- wurtzite Al0.67Sc0.33N(0001) capacitor with short-circuited Nb(111) electrodes, film thickness: 8 cation planes, alloy order: zigzag minority-cation chains, electrodes: bcc Nb strained to the film, interfaces: abrupt, single domain: r2SCAN+rVV10 (remark: not checked against measurements) average out-of-plane polar cation–anion displacement in the bulk 0.50 Å